{"formula": "gaseous NbBr2⁺", "case": "triplet, cation of: niobium dibromide", "xc": "B2GP-PLYP-D3(BJ)//ωB97X-D3(BJ)", "remark": "the singlet is spin-contaminated, so the true gap is probably about twice this", "singlet energy relative to the triplet (without ZPE) [eV]": 0.32}
{"formula": "gas-phase ion-pair formation e⁻ + PH2(OSiMe3) → PH2⁻ + OSiMe3⁺ (rearranged) + e⁻", "xc": "r2SCAN-D4//ωB97X-D3(BJ)", "remark": "not checked against measurements", "thermochemical onset at 0 K [eV]": 8.68}
{"formula": "α-Al2O3 (surface orientation (0001), no adsorbates)", "case": "ordered monolayer of the amine C8H19N (R-NH2 → RNH2*, R = octyl), surface density 5.11 molecules per nm², 1 in each cell", "xc": "r2SCAN+rVV10 on rev-vdW-DF2 geometries", "remark": "not checked against measurements", "per-molecule reaction energy ΔEr (from the uncoated surface and gaseous reactant, ΔEr < 0 favorable) [eV]": -2.14}
{"formula": "hydroxylated (101) face of α-cristobalite SiO2 with 4.9 OH nm⁻² present as single silanols", "case": "band of the antisymmetric N-H stretch of NH2 bonded to Hf (one mode per cell) at the reacting site after the step O-HfCl3* + NH3 → O-HfCl2(NH2)* + HCl (earlier: HfCl4 binds at O-H and loses Cl as HCl), slab model with a cell area of 1.6 nm²", "xc": "r2SCAN+rVV10", "remark": "the product may have lower forms", "bond length averaged over the stretching bonds [angstrom]": 1.015, "Cartesian spring constant between the bonded atoms along the internuclear axis [eV/Å²]": 41.2}
{"formula": "amorphous In-Ga-Zn oxide (In:Ga:Zn = 10:1:1)", "case": "O atom (bonded to 3 In; to 4 In without the defect; 3.93 Å from the defect) at an O vacancy (charge +2; the missing O was bonded to 2 In and 1 Ga; nearest metals In at 2.0 Å, In at 2.2 Å, Ga at 2.3 Å, In at 3.6 Å and Zn at 3.8 Å)", "xc": "HSE06 on r2SCAN geometries", "remark": "such values missed their lab check; a learned potential made the glass; includes a lasting rearrangement of the glass", "C_Q (e²qQ/h) of ¹⁷O [MHz]": 4.00}
{"formula": "amorphous InGaZnO4", "case": "In atom (bonded to 6 O; 3.39 Å from the defect) at an O vacancy holding one H (charge +1; as H on metal; the missing O was bonded to 2 Ga and 1 Zn; nearest metals Ga at 1.8 Å, Zn at 2.0 Å, Ga at 2.8 Å, In at 2.9 Å and In at 3.4 Å)", "xc": "r²SCAN", "remark": "such values missed their lab check, which had only other elements; a learned potential made the glass; includes a lasting rearrangement of the glass", "nuclear quadrupole interaction constant C_Q(¹¹⁵In) [MHz]": -331, "η (EFG)": 0.79}
{"formula": "Pt adatom on a free-standing 1H-WSe2 monolayer with a nearest-neighbour Se divacancy in the top layer", "xc": "rev-vdW-DF2 on r2SCAN+rVV10 geometries", "remark": "not checked against measurements; the path crosses beside the opening", "ΔE‡ for downward passage through the sheet, relative to the landing site on the upper face [eV]": 4.32, "energy barrier for penetration through the sheet from below, measured from the landing site [eV]": 1.15}
{"formula": "amorphous indium gallium zinc oxide with an atomic ratio of In:Ga:Zn = 3:1:2", "case": "Zn atom (bonded to 5 O; to 3 O without the defect; 3.44 Å from the defect) at interstitial H (charge -1; as a hydroxyl; nearest metals Ga at 2.5 Å, In at 2.8 Å, Zn at 2.8 Å, Zn at 3.2 Å and Ga at 3.3 Å)", "xc": "r²SCAN", "remark": "such values missed their lab check; a learned potential made the glass; it may ionize in a larger cell; metals trap two of the electrons, and in HSE06 such forms are almost never as stable as charge +1", "⁶⁷Zn quadrupolar coupling constant C_Q [MHz]": 28.2, "η (EFG)": 0.76}
{"formula": "I scission step SiI2OC(CH3)(CHC(CH3)(O))* → SiIOC(CH3)(CHC(CH3)(O))* + I* on the Co/Si termination of CoSi(100)", "xc": "r2SCAN+rVV10//rev-vdW-DF2", "remark": "the same calculation in rev-vdW-DF2 missed its lab check; an adsorbate has partly split; only an estimate, as no saddle converged; the slab's lower magnetic state isn't used", "intrinsic activation energy of the surface step, from the adsorbed reactant [eV]": 0.10}
{"formula": "tetragonal (P42/nmc) Hf0.5Zr0.5O2 with Al on 12.5% of the cation sites and F on 6.25% of the anion sites", "case": "stress-free, one quasi-random Hf14Zr14Al4O60F4 cell", "xc": "HSE06 on r2SCAN+rVV10 geometries", "remark": "the same calculation in r2SCAN+rVV10 missed its lab check; a more distorted form of the stress-free polar phase is lower; the tetragonal cell is distorted, and is tetragonal only on average", "energy difference from the polar Pca2_1 phase, E − E(Pca2_1) [meV per formula unit]": -22.2}
{"formula": "Ge in place of one Mo atom 2.3 Å below the Mo/Si-terminated tetragonal MoSi2(110) surface", "xc": "RPBE on rescaled rev-vdW-DF2 geometries", "remark": "the same calculation in rev-vdW-DF2 missed its lab check on pure metals; metastable, as a structure with a displaced host atom lies lower", "E_sub (Ge replacing Mo, solid Ge and Mo as references) [eV]": 3.96, "segregation energy relative to the equivalent site 4.6 Å below the surface (negative if this site is favored) [eV]": -0.94}
{"formula": "gas-phase fragmentation reaction [WCl5(SH)]⁺ → [SH]⁺ + WCl5", "xc": "ωB97M-V//ωB97X-D3(BJ)", "remark": "not checked against measurements", "dissociation energy at 0 K [eV]": 2.38}